Simulation summary

Compound & Symmetry & Functional & Remark & Lowest Γ-point phonon frequency excluding acoustic modes (imaginary reported as negative) [cm⁻¹] \\
\hline
LaRh2Si2N & I4/mmm & PET-OMat-S (machine-learned potential) & - & 97.13 \\
BaNiSn & No. 198 & PBEsol & - & 46.43 \\
Ca$_2$LaCu$_4$Ga$_2$ & No. 12 & PBEsol & - & 62.55 \\
Ir$_2$Co$_3$ & No. 139 & PBEsol & - & 122.4 \\
ZrFeNiSi$_2$ & No. 119 & MACE-MPA-0 (machine-learned potential) & - & 123.3 \\
Hf3MnN & Cmcm & PBEsol & - & 83.40 \\
La2NiTiO6 & P21/c & PBEsol & - & 79.12 \\
Y6Au5Sn & Cmmm & PET-OMat-S (machine-learned potential) & - & 30.10 \\
Sc$_5$Si$_2$Te$_2$ & No. 64 & PBEsol & - & 61.43 \\
Ca6O5F & C2/m & PBEsol & - & 190.3 \\
ordered Sn$_{0.4}$Ge$_{0.2}$Si$_{0.4}$ & No. 12 & PBEsol & - & 34.17 \\
Ti2NbVO8 & Imm2 & PBEsol & - & 44.66 \\
Ti$_3$Fe$_2$Pd & No. 123 & EAM (force field) & - & 109.4 \\
LaFe$_2$PN & No. 63 & PBEsol & - & 131.9 \\
Cr$_5$Ir & No. 123 & SevenNet-l3i5 (machine-learned potential) & - & 60.51 \\
AuHgS & C2/m & PET-OMAD-S+D3(BJ) (machine-learned potential) & doubtful: it relaxed to a cell whose proportions differ from the given one's by over 8% & 46.98 \\
Ti$_2$Ru$_3$Ga & No. 123 & PBEsol & - & 112.3 \\
TiRu$_3$Al$_2$ & No. 123 & PBEsol & - & 121.1 \\
Pt$_7$Ag$_5$ & No. 12 & EAM (force field) & - & 63.51 \\
Ti$_2$Ta$_2$Nb$_2$C$_3$ & No. 12 & PET-MAD-S 1.6 (machine-learned potential) & doubtful: it relaxed to a cell whose proportions differ from the given one's by over 8% & 113.3 \\
ordered GaTe$_{0.25}$Se$_{0.25}$S$_{0.5}$ & No. 6 & PET-OMat-S+D3(BJ) (machine-learned potential) & - & 54.68 \\
Ti$_3$Cu$_4$Ge$_2$ & No. 189 & PBEsol & - & 98.35 \\
BaScZn$_2$ & No. 123 & PBEsol & - & 74.40 \\
BaPd$_2$Al$_5$ & No. 71 & PBEsol & - & 81.71 \\